DFT results

non-crystalline In–Ga–Zn oxide with [In]:[Ga]:[Zn] = 1:1:2, Zn atom (bonded to 4 O; 3.51 Å from the defect) at interstitial H (charge -1; as a hydroxyl; nearest metals Ga at 2.3 Å, Zn at 2.4 Å, Zn at 2.5 Å, Zn at 2.5 Å and In at 3.1 Å) by HSE06 on r2SCAN geometries (remark: such values missed their lab check; a learned potential made the glass; it may ionize in a larger cell; metals trap two of the electrons, and in HSE06 such forms are almost never as stable as charge +1) → ⁶⁷Zn quadrupole coupling C_Q (eQV_zz/h) 14.8 MHz
In-Zn-O in the amorphous phase (In:Zn at. ratio 5:1), O atom (bonded to 2 In and 2 Zn; 3.98 Å from the defect) at interstitial H (charge +1; as a hydroxyl; nearest metals In at 2.6 Å, In at 2.7 Å, In at 2.9 Å, In at 3.0 Å and In at 3.2 Å) by r²SCAN (remark: such values missed their lab check; a learned potential made the glass) → oxygen-17 quadrupolar coupling C_Q 2.42 MHz, asymmetry parameter of the nuclear quadrupole interaction 0.70
Ga-Zn-O in the amorphous phase (Ga:Zn at. ratio 2:1), Ga atom (with a share of the trapped electrons; neighbours O at 1.88, 1.92 and 1.93 Å; nearest metal Ga at 2.57 Å; 1.58 Å from the defect) at an O vacancy (charge 0; the missing O was bonded to 3 Ga; nearest metals Ga at 1.6 Å, Ga at 1.7 Å, Ga at 2.4 Å, Ga at 2.8 Å and Zn at 3.1 Å) by HSE06 on r2SCAN geometries (remark: such values missed their lab check; a learned potential made the glass; includes a lasting rearrangement of the glass) → ⁷¹Ga quadrupolar coupling constant C_Q -14.8 MHz, asymmetry parameter of the nuclear quadrupole interaction 0.26
wurtzite AlN co-doped with 2.08% C and 2.08% O on the anion sublattice, stress-free, Al48CN46O cell, single domain by HSE06 (remark: not checked against measurements) → piezoelectric tensor element e33 1.38 C/m², piezoelectric tensor element e31 -0.62 C/m², piezoelectric tensor element e15 -0.30 C/m², effective piezoelectric stress coefficient e31,f of a clamped film -1.03 C/m²